Computed values

- Sr2PbSnO (space group P4/mmm, tetragonal): MACE-MPA-0 (machine-learned potential) G_Hill 30.02 GPa, VRH-averaged elastic modulus E 74.30 GPa, max. Γ phonon freq. (computed cell) 211.9 1/cm, Poisson's ratio (Hill) 0.237, longitudinal sound speed in the polycrystalline material 3.654 km s⁻¹, v_t (polycrystal) 2.144 km s⁻¹